First-principles data

CH$_2$NH* dissociation into CH$_2$* and NH* on Ru(10-15) / harmonic transition-state theory on RPBE//rev-vdW-DF2 / log10 of the forward rate constant in s⁻¹ (200 °C): -1.2 / log10 of the forward rate constant in s⁻¹ (300 °C): 1.3 / log10 of the forward rate constant in s⁻¹ (400 °C): 3.1 / log10 of the backward rate constant in s⁻¹ (300 °C, per site at unit coverages): -1.5 / log10 of the reaction probability per collision from the gas (300 °C): -2.3
CO$_2$* -> CO* + O* on PtSi(011) with Si termination, in the b < a < c setting / harmonic transition-state theory on r2SCAN+rVV10//rev-vdW-DF2 (remark: the same calculation in rev-vdW-DF2 missed its lab check on barriers) / log10 of the forward rate constant in s⁻¹ (200 °C): 10.1 / log10 of the forward rate constant in s⁻¹ (300 °C): 10.8 / log10 of the forward rate constant in s⁻¹ (400 °C): 11.2 / log10 of the reaction probability per collision from the gas (300 °C): -0.1
the reaction SiH2OC(CH3)(CHC(CH3)(O))* → SiHOC(CH3)(CHC(CH3)(O))* + H* on Ni/Si-terminated NiSi(010) (axes b < a < c) / harmonic transition-state theory on rev-vdW-DF2 (remark: this method missed its lab check on barriers) / log10 of the forward rate constant in s⁻¹ (200 °C): 12.5 / log10 of the forward rate constant in s⁻¹ (300 °C): 12.6 / log10 of the forward rate constant in s⁻¹ (400 °C): 12.8 / log10 of the backward rate constant in s⁻¹ (300 °C, per site at unit coverages): 12.1
the reaction Ru(dmbd)(CO)2* → Ru(dmbd)(CO)* + CO* on Ru/Si-terminated CsCl-type RuSi(110), dmbd: 2,3-dimethylbutadiene / harmonic transition-state theory on r2SCAN+rVV10//rev-vdW-DF2 (remark: the same calculation in rev-vdW-DF2 missed its lab check on barriers) / log10 of the forward rate constant in s⁻¹ (200 °C): 11.1 / log10 of the forward rate constant in s⁻¹ (300 °C): 11.3 / log10 of the forward rate constant in s⁻¹ (400 °C): 11.5 / log10 of the backward rate constant in s⁻¹ (300 °C, per site at unit coverages): 5.8
the reaction tmm* → CH2C(CH)CH2* + H* on N-terminated ε-TaN(10-11), tmm: trimethylenemethane / harmonic transition-state theory on r2SCAN+rVV10//rev-vdW-DF2 (remark: the same calculation in rev-vdW-DF2 missed its lab check on barriers) / log10 of the forward rate constant in s⁻¹ (200 °C): 4.1 / log10 of the forward rate constant in s⁻¹ (300 °C): 5.6 / log10 of the forward rate constant in s⁻¹ (400 °C): 6.7 / log10 of the backward rate constant in s⁻¹ (300 °C, per site at unit coverages): 2.2
H atom transfer from adsorbed CH$_2$NH to the Al-terminated Al$_3$Ta(110) surface, leaving CHNH* / harmonic transition-state theory on rev-vdW-DF2 (remark: this method missed its lab check on barriers) / log10 of the forward rate constant in s⁻¹ (200 °C): 3.7 / log10 of the forward rate constant in s⁻¹ (300 °C): 5.4 / log10 of the forward rate constant in s⁻¹ (400 °C): 6.6 / log10 of the reaction probability per collision from the gas (300 °C): -0.1
reaction cyclo[CCCHCHCHCH]* → CHCHCHCHCC* on Si-terminated tetragonal WSi2(112) / harmonic transition-state theory on rev-vdW-DF2 (remark: this method missed its lab check on barriers; the surface itself rearranges) / log10 of the forward rate constant in s⁻¹ (200 °C): -3.5 / log10 of the forward rate constant in s⁻¹ (300 °C): -0.7 / log10 of the forward rate constant in s⁻¹ (400 °C): 1.3 / log10 of the backward rate constant in s⁻¹ (300 °C): 4.8
the reaction CH3C* → CH2C* + H* on Mo(321) / harmonic transition-state theory on RPBE//rev-vdW-DF2 / log10 of the forward rate constant in s⁻¹ (200 °C): 10.9 / log10 of the forward rate constant in s⁻¹ (300 °C): 11.2 / log10 of the forward rate constant in s⁻¹ (400 °C): 11.5 / log10 of the backward rate constant in s⁻¹ (300 °C, per site at unit coverages): 6.3
reaction cyclo[CH2CH2CHCHCH]* → CpH* + H* on Si-terminated tetragonal MoSi2(112) / harmonic transition-state theory on RPBE//rev-vdW-DF2 (remark: the surface itself rearranges) / log10 of the forward rate constant in s⁻¹ (200 °C): 6.3 / log10 of the forward rate constant in s⁻¹ (300 °C): 7.8 / log10 of the forward rate constant in s⁻¹ (400 °C): 8.8
CH$_2$NH* -> CH$_2$N* + H* on IrSi(011) with Si termination, in the b < a < c setting / harmonic transition-state theory on optB88-vdW//rev-vdW-DF2 (remark: the same calculation in rev-vdW-DF2 missed its lab check on barriers) / log10 of the forward rate constant in s⁻¹ (200 °C): 4.4 / log10 of the forward rate constant in s⁻¹ (300 °C): 6.2 / log10 of the forward rate constant in s⁻¹ (400 °C): 7.4 / log10 of the backward rate constant in s⁻¹ (300 °C, per site at unit coverages): 6.7 / log10 of the reaction probability per collision from the gas (300 °C): 0.0
dissociation step *CCCC → *CCC + *C on the Si-terminated (10-12) facet of TaSi$_2$ / harmonic transition-state theory on RPBE//rev-vdW-DF2 (remark: the surface itself rearranges) / log10 of the forward rate constant in s⁻¹ (200 °C): -4.2 / log10 of the forward rate constant in s⁻¹ (300 °C): -1.1 / log10 of the forward rate constant in s⁻¹ (400 °C): 1.1
CH$_3$N(CH$_2$)CH$_2$CH$_2$N(CH$_3$)CH$_3$(a) → CH$_3$N(CH$_2$)CH$_2$CHN(CH$_3$)CH$_3$(a) + H(a) on CoSi(100)-Co/Si / harmonic transition-state theory on rev-vdW-DF2 (remark: this method missed its lab check on barriers) / log10 of the forward rate constant in s⁻¹ (200 °C): 5.2 / log10 of the forward rate constant in s⁻¹ (300 °C): 7.0 / log10 of the forward rate constant in s⁻¹ (400 °C): 8.2 / log10 of the backward rate constant in s⁻¹ (300 °C, per site at unit coverages): 7.0